Within DFT (r2SCAN), Ir$_{6}$MoTi in Fm$\bar{3}$m, No. 225 is found to have a ρ of 18.79 g/cc, an energy above the lowest-energy combination of other phases of 7 meV per atom, an atomisation energy per atom of 7.19 eV atom⁻¹ and an electronic density of states at the Fermi level N(E$_{F}$) of 0.42 per eV per atom.
Within DFT (r2SCAN), CeRu3B2 in P6/mmm is found to have a ρ of 9.79 g/cc, an energy above the lowest-energy combination of other phases of -23 meV per atom, an atomisation energy per atom of 6.41 eV atom⁻¹ and an electronic density of states at the Fermi level N(E$_{F}$) of 0.65 per eV per atom.
Within r²SCAN+rVV10, AlGeO$_{3}$ in P$\bar{3}$1m, No. 162 is found to have a ρ of 4.24 g/cc, an energy above the lowest-energy combination of other phases of 34 meV per atom and an atomisation energy per atom of 5.78 eV atom⁻¹.
FeHf$_{48}$Mg$_{15}$N$_{16}$ in Fmm2, No. 42 (no spin) was studied in DFT (r2SCAN), where its ρ equals 10.89 g/cc, its atomisation energy per atom equals 5.89 eV atom⁻¹ and its electronic density of states at the Fermi level N(E$_{F}$) equals 0.517 per eV per atom.